Simulation summary

| Crystal | Space group | Case | Functional | Remark | Result |
|---|---|---|---|---|---|
| intermetallic Ti4Ru | I4/m | on the lattice of Zr4Ru | GGA-PBEsol | - | calculated band gap 0.0 eV |
| intermetallic Ca2Ag3Au | R-3m | - | HSE | without LO-TO splitting | top optical phonon 181 cm⁻¹ |